1. tetragonal La1 Mn1 N1 Si1(100) surface (space group #129), La1 Mn1 N1 Si1-terminated, with La1 Mn1 N1 Si1 beneath: r²SCAN surface energy σ 1.57 J/m2
2. orthorhombic disilicon dinitride oxide (space group #36), C–C defect pair (CN–CN): HSE06 (remark: shallow levels aren't counted) maximum stable charge 2 e, lowest stable net charge -2 e
3. Cu2HgSiSe4 (space group Pmn21), (010) surface, ending in 2 Se over 2 Cu, from the bulk band edges: HSE06 VBM depth below vacuum 5.52 eV
4. trigonal Mg2 N2 Sr1 (space group #164), Fe substitutional on Mg (FeMg): HSE06 (+1/0) defect level above the top of the valence band 1.69 eV, (+1/0) defect level below the bottom of the conduction band 1.22 eV